DFT results

sodium niobate (NaNbO3) (space group Pna21)
functional: r²SCAN
splitting of the top two valence bands: 0.00 eV

Cs2AgI5 (space group Fmmm)
functional: r2SCAN+rVV10
splitting of the top two valence bands: 0.45 eV

LuBiO4 (space group I41/a)
functional: r²SCAN
splitting of the top two valence bands: 0.00 eV

C7H10N2 (space group P21/c)
functional: r2SCAN+rVV10
splitting of the top two valence bands: 0.00 eV

Na2SmBiSe4 (space group P2/m)
functional: r2SCAN+rVV10
splitting of the top two valence bands: 0.69 eV

YCu2ScO2Se2 (space group P4mm)
functional: r²SCAN
splitting of the top two valence bands: 0.00 eV

CuNiSbSe3 (space group P212121)
functional: r²SCAN
splitting of the top two valence bands: 0.00 eV

C10H10N2O8S2Zn (space group P-1)
functional: r2SCAN+rVV10
splitting of the top two valence bands: 0.00 eV

C34H28N6O2 (space group P-1)
functional: r2SCAN+rVV10
splitting of the top two valence bands: 0.05 eV

GeSi (space group P21)
functional: r²SCAN
splitting of the top two valence bands: 0.01 eV

PaOTeBr (space group R3m)
functional: r2SCAN+rVV10
splitting of the top two valence bands: 0.00 eV

KLiScBr5 (space group C2/c)
functional: r2SCAN+rVV10
splitting of the top two valence bands: 0.00 eV